Calculated properties

r²SCAN+rVV10 gives Ba2Sb2Te (I4/mmm) a formation energy of -1.32 eV per atom.
r²SCAN+U predicts that VMgSi2O6 (C2/c) has a formation energy of -2.94 eV per atom.
r2SCAN predicts that ReB2-type osmium diboride has a formation energy of -0.22 eV per atom.
r2SCAN gives ruthenia (Pbcn) a formation energy of -1.14 eV per atom. In experiments on RuO2 (P42/mnm), the formation enthalpy is -305 kJ/mol, or -1.054 eV/atom.
r²SCAN+rVV10 predicts that ZrLaTe3 (C2/m) has a formation energy of -1.42 eV per atom.
r²SCAN+U gives Ag2Co3P4O14 (P-1) a formation energy of -1.96 eV per atom.
r2SCAN predicts that Ag14CuGe (Amm2) has a formation energy of 0.06 eV per atom.
r²SCAN+U gives TiFeZnLaO6 (Pc) a formation energy of -2.69 eV per atom.
r²SCAN+U+rVV10 predicts that KMnIn2Cl5 (Cmc21) has a formation energy of -1.43 eV per atom.
r2SCAN gives AlWV6 (Amm2) a formation energy of -0.12 eV per atom.
r²SCAN+rVV10 predicts that Sn3S2Cl2 (C2/m) has a formation energy of -0.77 eV per atom.
r2SCAN gives ZnHfN2 (R-3m) a formation energy of -1.07 eV per atom.